Calculations on kesterite-type CuZn₂InS₄ with hybrid DFT (HSE06) yield a formation energy of -0.8 eV/atom.
With r2SCAN+rVV10, we obtain for Cd4SiAs4 (space group P-421c) a formation energy of -0.1 eV/atom.
With r2SCAN+D4, we obtain for GeAs₂Te₄ (space group R3̄m) a formation energy of 0.0 eV/atom.
Calculations on antimony arsenide (SbAs) (space group P2₁3) with r2SCAN+rVV10 yield a formation energy of 0.0 eV/atom.
Calculations on NbCuGaAl (space group Pmmm) with DFT (r2SCAN) yield a formation energy of -0.4 eV/atom.
Calculations on Zr₂BS (space group P6₃/mmc) with DFT (r2SCAN) yield a formation energy of -1.4 eV/atom.
Calculations on K₂SnSi₃O₉·H₂O (space group P2₁/c) with DFT (r2SCAN) yield a formation energy of -2.4 eV/atom.
With DFT (r2SCAN), we obtain for AgNbO3 (space group Pmc21) a formation energy of -2.1 eV/atom.
Calculations on Ni₁₀Si₂AsO₁₆ (space group R3̄m) with DFT (r2SCAN) yield a formation energy of -1.5 eV/atom.
Calculations on Y₃Ga₃Al₂O₁₂ garnet with DFT (r2SCAN) yield a formation energy of -3.1 eV/atom.
Calculations on Mg₃ScTi₁₅N₂₀ (space group R3m) with DFT (r2SCAN) yield a formation energy of -1.8 eV/atom.
With DFT (r2SCAN), we obtain for FeIr₅ (space group Cmmm) a formation energy of -0.1 eV/atom.